Computed values

## WSn3S7Te (Pm)
rev-vdW-DF2 results
density of states within about 0.4 eV of the Fermi energy: 0.277 states/eV per atom

## U3ReO12 (Im-3m), (110)-plane biaxial strain: +0.75%
PBEsol results
remark: doubtful
density of states within about 0.4 eV of the Fermi energy: 0.917 states/eV per atom
degree of spin polarisation around EF: 13.96 %